Relaxed structures from a DFT study of an O vacancy holding one H in amorphous In-Nb oxide (In:Nb = 5:1)

They can include metastable forms and reference structures, such as a clean host or a free molecule. Learned potentials proposed many of the starting structures, and made any amorphous part.

A periodic cell (HIn50Nb10O99, charge +1), relaxed in r2SCAN:
160
Lattice="12.7522 0 0 0 12.7522 0 0 0 12.7522" pbc="T T T"
In 10.693 11.494 0.031
In 4.556 0.919 0.113
O 12.726 12.027 0.15
In 11.794 3.057 0.339
In 1.795 10.347 0.297
O 0.898 1.998 0.427
O 3.588 8.791 0.35
In 7.744 2.037 0.584
O 3.713 2.742 0.702
O 4.389 5.676 0.692
In 2.666 6.912 0.969
Nb 12.216 8.219 0.987
O 7.326 12.714 0.952
O 11.046 9.704 1.206
O 6.47 9.916 1.407
O 2.473 11.95 1.404
O 8.705 4.491 1.473
In 6.475 5.018 1.535
O 7.008 7.099 1.541
In 0.606 0.441 1.783
O 11.193 1.485 1.803
O 1.077 9.048 1.767
O 9.603 11.948 1.898
O 6.489 2.811 1.976
O 11.514 4.344 2.039
O 1.985 5.186 2.02
O 4.714 0.221 2.075
In 4.766 8.914 2.108
Nb 7.657 11.252 2.135
In 3.711 4.078 2.247
O 12.082 7.146 2.438
O 8.696 9.699 2.936
Nb 9.861 4.713 2.954
O 9.629 6.572 3.016
O 3.191 7.75 3.017
O 12.067 12.122 3.11
In 0.355 5.299 3.222
In 10.672 10.46 3.177
Nb 3.33 12.009 3.187
O 5.316 5.096 3.267
In 7.915 7.814 3.304
Nb 10.471 0.845 3.426
In 5.771 1.391 3.409
O 1.789 0.766 3.486
O 4.399 10.451 3.478
O 8.549 1.255 3.779
O 4.018 2.735 3.826
O 7.009 11.794 3.772
O 10.203 2.896 3.924
O 5.919 8.2 3.862
O 1.871 10.89 3.898
In 1.332 8.79 4.005
In 4.447 6.664 4.403
O 11.779 9.249 4.421
O 8.419 4.496 4.493
O 11.268 5.213 4.529
O 4.268 0.196 4.596
O 9.982 11.942 4.552
O 0.724 6.823 4.679
In 11.03 7.29 4.677
O 0.957 3.731 4.755
O 11.739 1.219 4.91
In 0.515 12.221 4.869
In 2.347 2.163 4.984
O 6.574 2.334 5.088
Nb 8.549 2.665 5.187
O 3.282 5.134 5.195
O 8.711 7.512 5.252
In 5.31 9.671 5.257
In 4.967 3.771 5.453
In 11.84 3.383 5.577
In 8.238 11.695 5.656
O 5.818 5.569 6.007
O 1.186 9.429 6.034
O 1.966 0.361 6.149
O 4.175 8 6.08
In 1.581 5.553 6.214
In 7.899 5.75 6.251
O 7.085 10.038 6.379
O 8.701 0.813 6.486
O 10.108 2.836 6.546
In 4.069 0.148 6.69
O 3.707 2.499 6.681
O 10.948 7.976 6.733
In 11.96 9.792 6.732
O 12.264 11.856 6.71
O 4.301 10.727 6.756
O 7.729 3.51 6.938
In 10.84 0.712 7.016
In 8.744 8.614 7.074
O 9.648 10.584 7.082
O 6.132 12.668 7.089
O 12.575 4.607 7.238
In 2.81 9.28 7.296
O 9.648 5.723 7.477
O 12.644 1.7 7.618
O 1.004 6.993 7.647
O 7.074 7.275 7.64
In 4.965 6.582 7.689
In 7.145 1.531 7.821
In 11.636 6.437 7.955
O 3.051 5.321 8.137
In 1.116 12.729 8.065
In 6.157 10.849 8.17
In 9.274 3.909 8.386
O 1.803 10.641 8.515
O 3.24 0.476 8.644
O 3.635 7.931 8.742
O 5.61 2.45 8.832
In 3.549 2.718 8.887
In 0.016 3.325 8.942
O 11.727 9.834 8.968
O 10.347 0.233 9.065
O 8.802 8.656 9.191
In 9.667 10.906 9.22
Nb 2.113 6.573 9.274
O 8.322 2.112 9.495
O 10.798 3.112 9.511
O 5.721 5.657 9.453
O 7.646 11.622 9.461
O 4.813 10.332 9.584
In 7.468 6.879 9.703
O 1.224 8.261 9.784
O 1.613 2.527 9.935
O 0.718 5.358 9.892
O 8.223 4.821 9.973
O 11.353 6.731 9.985
Nb 0.589 10.026 10.001
O 0.404 12.085 9.964
In 3.672 11.971 10.295
In 6.531 3.35 10.433
Nb 9.953 1.504 10.505
O 4.05 3.751 10.733
In 10.265 8.399 10.773
In 4.015 8.802 10.83
O 3.059 6.753 11.009
O 2.506 10.379 11.099
O 5.842 7.778 11.227
In 0.762 0.681 11.442
O 11.631 1.666 11.411
In 4.856 5.673 11.384
O 2.872 0.777 11.533
Nb 12.414 5.901 11.543
In 7.141 12.194 11.456
O 8.581 7.133 11.567
H 8.825 10.175 11.629
O 9.35 12.73 11.594
O 6.408 1.615 11.742
O 0.03 9.638 11.796
O 5.134 11.935 11.82
In 2.383 3.177 11.934
O 10.967 4.745 12.017
In 8.902 4.985 11.984
O 9.207 2.71 12.07
O 0.67 4.414 12.222
O 6.729 4.644 12.196
O 8.073 10.285 12.249
O 11.154 7.294 12.433
O 0.815 7.043 12.681
In 7.221 8.374 12.666

A periodic cell (HIn50Nb10O99, charge +1), relaxed in HSE06:
160
Lattice="12.7522 0 0 0 12.7522 0 0 0 12.7522" pbc="T T T"
In 10.678 11.49 0.031
In 4.532 0.93 0.101
O 12.679 12.048 0.149
In 11.791 3.06 0.348
In 1.855 10.3 0.293
O 0.874 1.983 0.431
O 3.596 8.798 0.373
In 7.741 1.992 0.586
O 3.682 2.75 0.698
O 4.36 5.69 0.661
In 2.666 6.94 0.998
Nb 12.238 8.22 0.962
O 7.326 12.685 0.969
O 11.096 9.708 1.191
O 6.485 9.896 1.418
O 2.448 11.907 1.431
O 8.713 4.507 1.492
In 6.475 5.027 1.519
O 7.047 7.081 1.538
In 0.601 0.422 1.778
O 11.166 1.49 1.831
O 1.096 9.016 1.762
O 9.607 11.921 1.889
O 6.501 2.824 1.953
O 4.667 0.259 2.075
O 11.499 4.332 2.055
O 1.981 5.226 2.051
In 4.761 8.956 2.125
Nb 7.684 11.215 2.138
In 3.695 4.114 2.212
O 12.065 7.144 2.384
O 8.745 9.66 2.875
Nb 9.851 4.705 2.964
O 3.206 7.779 3.037
O 9.628 6.552 3.057
O 12.072 12.135 3.117
O 5.287 5.128 3.225
In 0.327 5.308 3.206
In 10.7 10.451 3.158
Nb 3.313 12.02 3.199
In 7.925 7.815 3.295
Nb 10.488 0.841 3.444
In 5.674 1.491 3.38
O 1.783 0.769 3.481
O 4.401 10.491 3.486
O 8.582 1.213 3.841
O 3.975 2.803 3.829
O 5.933 8.223 3.848
O 7.071 11.685 3.781
O 10.179 2.893 3.921
O 1.877 10.903 3.932
In 1.326 8.794 4.011
In 4.46 6.684 4.402
O 11.788 9.233 4.406
O 8.433 4.476 4.512
O 11.27 5.213 4.527
O 10.018 11.914 4.543
O 4.241 0.236 4.585
O 0.705 6.823 4.651
In 11.027 7.289 4.681
O 0.949 3.739 4.775
O 11.735 1.231 4.909
In 0.508 12.239 4.874
In 2.331 2.169 4.981
O 6.566 2.371 5.04
Nb 8.542 2.645 5.186
O 3.294 5.191 5.246
O 8.7 7.527 5.257
In 5.346 9.691 5.25
In 4.94 3.79 5.479
In 11.816 3.397 5.57
In 8.3 11.673 5.652
O 5.834 5.56 6.007
O 1.199 9.379 6.047
O 4.229 8.029 6.068
O 1.952 0.385 6.15
In 1.549 5.558 6.187
In 7.909 5.751 6.238
O 7.093 10.076 6.4
O 8.689 0.781 6.512
O 10.104 2.801 6.532
In 4.051 0.159 6.685
O 3.697 2.513 6.681
O 10.958 7.964 6.729
O 4.311 10.753 6.719
O 12.259 11.841 6.694
In 11.989 9.771 6.753
O 7.739 3.465 6.935
In 10.835 0.706 7.04
In 8.741 8.612 7.08
O 9.654 10.561 7.118
O 12.561 4.579 7.249
O 6.076 12.716 7.169
In 2.843 9.32 7.282
O 9.649 5.681 7.458
O 0.972 6.943 7.646
O 7.09 7.258 7.629
O 12.627 1.657 7.657
In 4.976 6.605 7.673
In 7.14 1.548 7.839
In 11.618 6.415 7.955
In 1.115 12.717 8.067
O 3.068 5.357 8.151
In 6.167 10.887 8.177
In 9.263 3.89 8.387
O 1.82 10.662 8.505
O 3.234 0.487 8.644
O 3.629 7.949 8.698
O 5.62 2.497 8.85
In 3.56 2.709 8.899
In 0 3.301 8.938
O 11.771 9.844 8.968
O 10.337 0.229 9.092
Nb 2.115 6.58 9.243
O 8.815 8.585 9.182
In 9.684 10.892 9.249
O 8.323 2.094 9.51
O 10.784 3.097 9.504
O 5.711 5.709 9.451
O 7.655 11.573 9.5
O 4.808 10.355 9.558
In 7.471 6.862 9.697
O 1.246 8.291 9.729
O 1.619 2.559 9.915
O 0.745 5.387 9.924
O 8.21 4.8 9.97
O 11.359 6.704 9.98
Nb 0.62 10.024 10
O 0.441 12.08 9.973
In 3.656 11.978 10.286
Nb 9.943 1.495 10.515
In 6.538 3.336 10.47
O 4.036 3.756 10.74
In 10.253 8.365 10.756
In 4.032 8.801 10.779
O 3.073 6.792 10.955
O 2.542 10.365 11.091
O 5.838 7.798 11.236
O 11.611 1.679 11.412
In 4.833 5.682 11.363
In 0.731 0.667 11.459
O 2.844 0.772 11.537
Nb 12.424 5.893 11.541
In 7.132 12.166 11.475
O 8.578 7.113 11.564
H 8.798 10.162 11.617
O 9.341 12.745 11.61
O 6.397 1.609 11.762
O 0.107 9.641 11.795
O 5.122 11.967 11.798
In 2.363 3.172 11.918
O 10.968 4.759 12.03
In 8.903 4.968 11.978
O 9.18 2.706 12.076
O 0.652 4.395 12.223
O 6.723 4.661 12.189
O 8.063 10.259 12.247
O 11.189 7.316 12.398
O 0.827 7.017 12.675
In 7.22 8.349 12.668

A periodic cell (HIn50Nb10O99, charge +1), relaxed in r2SCAN:
160
Lattice="12.7522 0 0 0 12.7522 0 0 0 12.7522" pbc="T T T"
In 4.536 0.892 0.048
In 10.273 11.389 0.012
In 11.797 3.071 0.332
O 3.718 8.626 0.348
In 2.197 10.107 0.32
O 0.85 1.907 0.392
In 7.731 2.068 0.584
O 3.656 2.685 0.692
O 4.375 5.634 0.674
In 2.658 6.843 1.044
Nb 12.28 8.262 1.026
O 7.244 0.071 1.159
O 11.108 9.729 1.231
O 6.369 9.977 1.368
O 2.333 11.855 1.364
O 8.651 4.551 1.468
In 6.464 5.094 1.516
O 6.881 7.237 1.512
In 0.503 0.301 1.682
O 11.142 1.495 1.798
O 1.186 8.982 1.806
O 6.439 2.874 1.949
O 4.601 0.232 2.026
O 11.483 4.311 2.046
O 9.551 11.996 1.998
O 1.985 5.127 2.078
In 4.906 8.704 2.105
Nb 7.602 11.222 2.119
In 3.748 4.052 2.193
O 12.074 7.136 2.429
O 8.716 9.659 2.809
Nb 9.824 4.687 2.951
O 9.624 6.554 3.011
O 3.238 7.679 3.046
Nb 3.279 11.96 3.149
O 12.025 12.105 3.094
In 0.31 5.267 3.205
In 10.654 10.434 3.192
In 5.675 1.44 3.332
O 5.29 5.137 3.25
In 7.954 7.809 3.285
O 4.308 10.376 3.331
O 1.732 0.744 3.409
Nb 10.417 0.805 3.384
O 3.995 2.791 3.837
O 8.499 1.119 3.866
O 10.089 2.844 3.857
O 5.999 8.211 3.91
O 1.828 10.892 3.943
O 6.936 11.491 3.873
In 1.343 8.773 4.022
O 11.795 9.231 4.425
O 4.232 0.167 4.535
O 8.402 4.484 4.482
O 11.243 5.165 4.521
In 4.49 6.674 4.458
O 10.036 11.885 4.62
O 0.693 6.789 4.67
In 11.047 7.266 4.694
O 0.96 3.733 4.781
In 0.472 12.268 4.843
O 11.694 1.219 4.895
In 2.331 2.129 4.917
O 6.532 2.318 5.035
In 5.439 9.858 5.112
Nb 8.508 2.623 5.176
O 8.787 7.56 5.236
In 4.975 3.768 5.505
O 3.361 5.234 5.468
In 11.825 3.346 5.599
In 8.262 11.696 5.647
O 5.887 5.574 5.976
O 1.941 0.385 6.122
O 4.342 8.094 6.059
O 1.214 9.336 6.053
In 1.501 5.502 6.19
In 7.96 5.78 6.191
O 7.145 10.047 6.414
O 8.682 0.793 6.529
O 10.063 2.827 6.512
O 3.713 2.455 6.639
O 4.325 10.781 6.625
In 4.062 0.177 6.656
In 11.989 9.794 6.738
O 12.305 11.861 6.73
O 10.996 7.964 6.751
O 7.683 3.483 6.904
In 10.812 0.676 7.012
In 8.799 8.638 7.091
O 6.113 12.689 7.104
O 12.54 4.609 7.244
In 2.928 9.284 7.187
O 9.718 10.595 7.169
O 9.669 5.711 7.427
O 12.591 1.735 7.606
In 5.095 6.703 7.604
O 7.16 7.277 7.611
O 1.06 6.947 7.689
In 7.111 1.549 7.83
In 11.629 6.429 7.997
In 1.113 0.049 8.052
In 6.212 10.869 8.152
In 9.206 3.939 8.359
O 2.881 4.949 8.352
O 1.867 10.532 8.493
O 3.221 0.467 8.615
O 3.564 7.824 8.638
O 5.58 2.504 8.82
In 3.514 2.796 8.859
In 12.729 3.337 8.976
O 11.859 9.77 8.964
O 10.345 0.275 9.107
Nb 2.149 6.431 9.236
O 8.786 8.629 9.205
In 9.695 10.915 9.314
O 5.657 5.788 9.411
O 4.768 10.279 9.418
O 8.284 2.161 9.49
O 10.738 3.203 9.492
O 7.65 11.584 9.511
In 7.464 6.926 9.728
O 1.577 2.491 9.943
O 0.65 5.341 9.919
Nb 0.745 9.936 9.91
O 0.511 12.052 9.921
O 8.17 4.87 9.958
O 11.296 6.732 10.001
O 1.138 8.146 9.972
In 3.68 11.938 10.243
Nb 9.929 1.572 10.497
In 6.52 3.295 10.469
In 4.12 8.714 10.706
O 4.07 3.699 10.779
In 10.246 8.459 10.764
O 3.115 6.734 10.943
O 2.657 10.249 11.051
O 5.975 7.876 11.208
O 11.622 1.785 11.339
In 0.687 0.661 11.393
In 4.859 5.627 11.366
O 2.834 0.675 11.524
Nb 12.422 5.949 11.548
In 7.179 12.112 11.521
O 9.216 0.165 11.639
O 8.625 7.181 11.618
O 6.395 1.579 11.768
O 5.153 11.883 11.769
In 2.341 3.143 11.928
In 8.899 5.023 11.96
O 0.246 9.861 11.977
O 9.175 2.81 12.073
O 10.973 4.841 12.078
O 6.71 4.669 12.174
O 0.661 4.414 12.262
H 12.673 10.826 12.317
O 11.252 7.445 12.381
O 8.284 10.5 12.623
O 0.86 7.049 12.711
In 7.357 8.566 12.651
O 12.307 12.075 12.748

A periodic cell (HIn50Nb10O99, charge +1), relaxed in HSE06:
160
Lattice="12.7522 0 0 0 12.7522 0 0 0 12.7522" pbc="T T T"
In 4.505 0.892 0.043
In 10.277 11.407 0.035
In 11.793 3.069 0.348
In 2.206 10.101 0.308
O 0.823 1.884 0.388
O 3.721 8.633 0.389
In 7.706 2.044 0.595
O 4.348 5.634 0.64
O 3.613 2.679 0.702
Nb 12.289 8.256 1.004
In 2.663 6.869 1.063
O 7.263 0.05 1.177
O 11.138 9.726 1.219
O 6.399 9.972 1.39
O 2.336 11.822 1.389
O 8.653 4.563 1.48
In 6.454 5.119 1.492
O 6.928 7.227 1.504
In 0.516 0.279 1.672
O 11.117 1.5 1.814
O 1.185 8.965 1.79
O 6.432 2.893 1.938
O 4.577 0.263 2.032
O 9.566 11.989 2.011
O 11.465 4.309 2.052
O 1.99 5.171 2.11
In 4.888 8.769 2.13
Nb 7.633 11.209 2.13
In 3.733 4.077 2.165
O 12.057 7.138 2.386
O 8.754 9.649 2.795
Nb 9.811 4.684 2.954
O 9.619 6.538 3.046
O 3.241 7.717 3.073
O 12.038 12.12 3.09
O 5.258 5.18 3.204
In 0.286 5.279 3.183
In 10.683 10.433 3.179
Nb 3.274 11.979 3.165
In 5.609 1.513 3.323
In 7.964 7.821 3.274
O 1.733 0.75 3.405
Nb 10.438 0.808 3.395
O 4.329 10.43 3.357
O 10.077 2.849 3.849
O 3.966 2.859 3.849
O 8.543 1.103 3.912
O 6.008 8.231 3.887
O 6.997 11.452 3.877
In 1.343 8.78 4.016
O 1.838 10.909 3.956
O 11.803 9.216 4.41
O 4.205 0.217 4.532
O 8.42 4.469 4.495
O 11.248 5.166 4.512
In 4.497 6.69 4.454
O 0.679 6.789 4.642
O 10.076 11.871 4.615
In 11.041 7.264 4.694
O 0.96 3.74 4.792
In 0.471 12.287 4.841
O 11.7 1.235 4.88
In 2.326 2.135 4.917
O 6.536 2.349 5.008
In 5.471 9.859 5.123
Nb 8.514 2.612 5.172
O 8.778 7.573 5.239
In 4.955 3.783 5.531
In 11.811 3.36 5.585
O 3.385 5.305 5.559
In 8.324 11.674 5.646
O 5.909 5.563 5.962
O 4.394 8.119 6.048
O 1.926 0.408 6.125
O 1.235 9.299 6.051
In 1.476 5.513 6.156
In 7.975 5.781 6.181
O 7.151 10.088 6.439
O 8.666 0.768 6.548
O 10.067 2.791 6.491
O 3.712 2.465 6.645
O 4.324 10.804 6.583
In 4.039 0.182 6.66
O 11.01 7.951 6.739
In 12.015 9.777 6.732
O 12.3 11.852 6.709
O 7.708 3.462 6.901
In 10.805 0.677 7.031
In 8.796 8.633 7.095
O 12.534 4.59 7.246
In 2.958 9.304 7.167
O 9.722 10.57 7.199
O 6.049 12.735 7.201
O 9.685 5.67 7.402
O 12.574 1.703 7.634
In 5.109 6.709 7.578
O 7.169 7.255 7.598
O 1.043 6.896 7.693
In 7.087 1.59 7.82
In 11.621 6.418 7.993
In 1.104 0.042 8.051
In 6.22 10.904 8.17
In 9.209 3.93 8.363
O 2.872 4.928 8.415
O 1.893 10.54 8.481
O 3.204 0.481 8.623
O 3.549 7.804 8.581
O 5.592 2.574 8.847
In 3.516 2.787 8.884
O 11.931 9.758 8.925
In 12.719 3.326 8.967
O 10.327 0.27 9.126
Nb 2.151 6.424 9.222
O 8.802 8.551 9.188
In 9.696 10.898 9.342
O 5.636 5.849 9.419
O 4.742 10.293 9.372
O 8.281 2.143 9.481
O 10.731 3.169 9.484
O 7.653 11.518 9.558
In 7.447 6.929 9.736
O 1.173 8.161 9.945
Nb 0.778 9.929 9.882
O 0.534 12.042 9.919
O 1.536 2.476 9.961
O 8.166 4.863 9.952
O 0.669 5.351 9.959
O 11.313 6.71 9.996
In 3.662 11.933 10.24
Nb 9.911 1.556 10.503
In 6.592 3.261 10.498
In 10.239 8.425 10.743
In 4.143 8.707 10.651
O 4.002 3.674 10.799
O 3.144 6.762 10.902
O 2.685 10.224 11.05
O 6.015 7.972 11.176
In 4.81 5.564 11.335
In 0.652 0.656 11.383
O 11.571 1.774 11.371
O 2.803 0.638 11.54
In 7.178 12.08 11.547
O 9.208 0.158 11.642
Nb 12.418 5.934 11.554
O 8.625 7.17 11.621
O 5.152 11.907 11.747
O 6.373 1.575 11.791
In 2.296 3.13 11.937
O 9.097 2.807 12.045
In 8.894 5.022 11.955
O 0.27 9.854 11.956
O 10.964 4.836 12.073
O 6.691 4.682 12.157
O 0.632 4.397 12.287
H 12.68 10.784 12.28
O 11.274 7.448 12.355
O 8.305 10.494 12.642
O 0.862 7.023 12.709
In 7.367 8.562 12.655
O 12.299 12.074 12.745

A periodic cell (HIn50Nb10O99, charge +1), relaxed in r2SCAN:
160
Lattice="12.7522 0 0 0 12.7522 0 0 0 12.7522" pbc="T T T"
In 4.445 0.924 0.054
In 10.367 11.427 0.144
O 12.323 12.113 0.111
In 11.717 3.046 0.298
O 3.674 8.711 0.306
In 2.065 10.175 0.287
O 0.806 1.914 0.375
In 7.725 2.126 0.614
O 3.618 2.745 0.656
O 4.384 5.722 0.688
In 2.623 6.905 0.991
Nb 12.246 8.271 0.986
O 7.28 0.087 1.158
O 11.113 9.736 1.345
O 6.362 10.001 1.308
O 2.336 11.891 1.353
O 8.639 4.669 1.479
In 6.471 5.147 1.54
O 6.905 7.284 1.501
In 0.466 0.351 1.729
O 1.221 8.912 1.748
O 11.118 1.496 1.837
O 4.599 0.254 2.011
O 6.466 2.921 1.991
O 11.445 4.288 2.035
O 1.961 5.185 2.041
In 4.91 8.718 2.048
Nb 7.606 11.207 2.087
O 9.547 12.012 2.133
In 3.724 4.129 2.157
O 12.093 7.107 2.362
O 8.711 9.702 2.858
Nb 9.818 4.697 2.978
O 3.282 7.684 3.024
O 9.663 6.599 3.074
Nb 3.276 11.939 3.127
In 0.289 5.218 3.184
O 11.97 12.102 3.153
In 5.623 1.495 3.314
O 5.284 5.177 3.256
In 7.991 7.825 3.294
O 4.303 10.37 3.314
O 1.708 0.764 3.398
Nb 10.387 0.798 3.409
In 10.653 10.423 3.363
O 9.919 2.829 3.75
O 3.975 2.842 3.783
O 6.805 11.488 3.799
O 6.028 8.242 3.858
In 1.486 8.709 3.911
O 1.817 10.899 3.91
O 8.472 1.026 4.046
O 11.968 9.193 4.416
O 4.197 0.206 4.506
O 8.361 4.564 4.499
O 11.236 5.101 4.521
In 4.533 6.739 4.492
O 0.668 6.748 4.639
In 11.11 7.241 4.667
O 0.939 3.706 4.785
In 0.49 12.295 4.826
O 11.641 1.217 4.864
In 2.349 2.149 4.878
O 9.995 11.825 4.87
O 6.497 2.35 5.034
In 5.537 9.866 5.09
Nb 8.481 2.699 5.225
O 8.823 7.689 5.277
In 4.985 3.83 5.444
O 3.351 5.266 5.376
In 7.979 12.057 5.484
In 11.832 3.222 5.658
O 5.906 5.613 5.977
O 1.681 9.085 5.95
O 1.932 0.445 6.112
O 4.527 8.155 6.11
In 1.507 5.476 6.168
In 7.984 5.906 6.191
O 9.953 3.087 6.419
O 7.298 10.2 6.407
In 4.089 0.256 6.622
O 3.735 2.503 6.606
O 4.462 10.872 6.578
O 12.464 11.556 6.64
O 8.744 0.877 6.658
O 11.084 7.966 6.717
In 12.565 9.44 6.654
O 6.195 0.003 6.978
In 10.701 0.001 7.045
O 7.598 3.506 6.958
In 8.911 8.813 7.116
O 12.562 4.479 7.276
In 3.187 9.384 7.337
O 9.635 5.783 7.493
O 12.363 1.444 7.579
In 5.13 6.675 7.641
O 7.173 7.347 7.625
O 0.987 6.891 7.658
O 9.909 10.723 7.667
In 7.126 1.578 7.899
In 11.624 6.347 7.966
In 1.123 12.675 8.013
In 6.224 10.935 8.11
O 2.985 5.05 8.243
In 9.155 3.973 8.356
H 11.18 10.136 8.433
O 1.839 10.545 8.435
O 3.227 0.451 8.563
O 3.642 7.802 8.673
In 3.5 2.877 8.798
O 11.943 9.576 8.802
O 5.533 2.41 8.894
In 12.619 3.086 8.91
O 10.268 0.26 9.221
Nb 2.148 6.437 9.222
O 8.766 8.66 9.225
O 4.701 10.282 9.305
O 10.671 3.221 9.488
O 5.696 5.735 9.451
O 8.236 2.193 9.594
O 7.47 11.698 9.619
In 7.476 6.935 9.717
In 9.443 10.986 9.746
O 1.597 2.517 9.798
O 1.249 8.198 9.806
O 0.736 5.363 9.945
O 0.418 11.987 9.901
O 8.178 4.884 9.995
O 11.346 6.714 9.973
Nb 0.758 9.943 10.049
In 3.693 11.987 10.203
Nb 9.9 1.575 10.512
In 6.456 3.336 10.485
In 10.271 8.402 10.714
In 4.113 8.746 10.727
O 4.02 3.739 10.757
O 3.102 6.766 10.957
O 2.627 10.323 11.018
O 11.66 1.795 11.247
O 5.987 7.933 11.189
In 4.831 5.647 11.381
In 0.612 0.541 11.453
O 2.76 0.707 11.484
Nb 12.426 5.911 11.534
O 8.628 7.196 11.604
O 9.219 0.15 11.704
In 7.121 12.222 11.659
O 6.356 1.62 11.832
O 5.088 11.913 11.778
In 2.276 3.095 11.86
O 0.255 9.674 11.882
In 8.888 5.037 11.99
O 10.949 4.849 12.074
O 9.261 2.806 12.195
O 0.619 4.365 12.231
O 6.693 4.667 12.203
O 11.21 7.444 12.371
In 7.39 8.588 12.63
O 0.83 7.014 12.657
O 8.353 10.527 12.702

A periodic cell (HIn50Nb10O99, charge +1), relaxed in HSE06:
160
Lattice="12.7522 0 0 0 12.7522 0 0 0 12.7522" pbc="T T T"
In 4.412 0.931 0.054
O 12.296 12.106 0.123
In 10.349 11.438 0.165
In 11.709 3.046 0.3
O 3.698 8.709 0.343
In 2.106 10.157 0.29
O 0.772 1.886 0.371
In 7.697 2.102 0.621
O 4.368 5.704 0.649
O 3.566 2.737 0.661
In 2.648 6.923 1.005
Nb 12.266 8.287 0.963
O 7.277 0.076 1.184
O 11.133 9.733 1.336
O 6.387 10.011 1.344
O 2.333 11.86 1.379
O 8.627 4.691 1.481
In 6.455 5.176 1.505
O 6.933 7.293 1.498
In 0.476 0.33 1.724
O 1.223 8.912 1.749
O 11.081 1.505 1.829
O 4.567 0.291 2.022
O 6.446 2.936 1.973
O 11.422 4.306 2.026
In 3.716 4.137 2.134
O 1.98 5.225 2.067
In 4.905 8.774 2.077
Nb 7.625 11.211 2.103
O 9.553 12.015 2.149
O 12.076 7.127 2.319
O 8.735 9.711 2.869
Nb 9.798 4.711 2.956
O 3.293 7.719 3.046
In 0.27 5.259 3.131
O 9.65 6.598 3.096
Nb 3.27 11.962 3.145
O 5.259 5.215 3.21
O 11.978 12.122 3.152
In 5.573 1.556 3.312
In 7.996 7.847 3.289
O 4.316 10.421 3.334
O 1.712 0.767 3.394
Nb 10.413 0.823 3.411
In 10.669 10.442 3.354
O 9.909 2.857 3.725
O 3.95 2.899 3.802
O 6.849 11.483 3.814
O 6.038 8.266 3.851
In 1.489 8.727 3.913
O 1.829 10.919 3.938
O 8.519 1.047 4.077
O 11.949 9.191 4.408
O 4.174 0.246 4.508
O 8.383 4.564 4.504
O 11.241 5.122 4.488
In 4.546 6.748 4.486
O 0.655 6.759 4.602
In 11.099 7.251 4.663
O 11.699 1.29 4.783
O 0.95 3.736 4.766
In 0.483 12.319 4.83
In 2.336 2.156 4.877
O 10.034 11.851 4.872
O 6.499 2.381 5.016
In 5.556 9.875 5.103
Nb 8.489 2.712 5.212
O 8.816 7.7 5.286
In 4.966 3.84 5.478
O 3.382 5.325 5.468
In 8.026 12.05 5.476
In 11.797 3.294 5.563
O 5.928 5.606 5.971
O 1.66 9.051 5.958
O 1.912 0.467 6.119
In 1.483 5.485 6.109
O 4.557 8.171 6.094
In 8.002 5.908 6.191
O 9.963 3.021 6.386
O 7.295 10.232 6.429
In 4.065 0.258 6.625
O 3.723 2.507 6.609
In 12.543 9.435 6.635
O 4.451 10.882 6.555
O 12.457 11.531 6.613
O 8.724 0.833 6.692
O 11.104 7.934 6.711
O 7.632 3.498 6.948
O 6.141 0.032 7.042
In 8.899 8.812 7.117
In 10.677 12.705 7.108
O 12.55 4.43 7.257
In 3.185 9.394 7.307
O 9.674 5.718 7.447
O 12.326 1.306 7.625
In 5.151 6.692 7.621
O 7.192 7.325 7.626
O 0.993 6.81 7.657
O 9.902 10.702 7.684
In 7.098 1.618 7.871
In 11.633 6.32 7.964
In 1.126 12.619 8.013
In 6.219 10.97 8.123
O 3.022 5.03 8.32
In 9.167 3.954 8.359
O 1.87 10.557 8.442
H 11.239 10.128 8.486
O 3.219 0.457 8.572
O 3.639 7.805 8.617
In 3.487 2.86 8.815
In 12.581 2.992 8.835
O 11.998 9.563 8.796
O 5.545 2.5 8.893
Nb 2.182 6.431 9.2
O 8.813 8.591 9.201
O 10.229 0.214 9.285
O 4.692 10.31 9.284
O 10.659 3.151 9.469
O 5.675 5.817 9.474
O 8.225 2.162 9.581
In 7.458 6.951 9.74
O 7.469 11.604 9.678
O 1.551 2.522 9.776
O 1.279 8.216 9.764
In 9.435 10.919 9.765
O 0.441 11.956 9.916
O 8.172 4.877 9.976
O 0.809 5.423 10.021
O 11.371 6.671 9.97
Nb 0.806 9.925 10.059
In 3.668 11.984 10.206
Nb 9.865 1.542 10.534
In 6.529 3.296 10.504
In 10.278 8.345 10.702
In 4.162 8.742 10.679
O 3.949 3.688 10.773
O 3.157 6.813 10.921
O 2.663 10.292 11.023
O 6.073 8.092 11.136
O 11.598 1.762 11.287
In 4.763 5.548 11.347
In 0.562 0.516 11.454
O 2.717 0.686 11.494
Nb 12.446 5.9 11.549
O 8.635 7.18 11.613
O 9.18 0.166 11.748
In 7.103 12.198 11.68
O 6.337 1.609 11.845
O 5.069 11.946 11.773
In 2.223 3.058 11.855
O 0.309 9.659 11.886
In 8.89 5.029 11.971
O 10.948 4.842 12.059
O 9.181 2.816 12.17
O 6.675 4.672 12.175
O 0.594 4.342 12.255
O 11.254 7.447 12.348
In 7.412 8.597 12.642
O 0.848 6.986 12.672
O 8.359 10.531 12.739
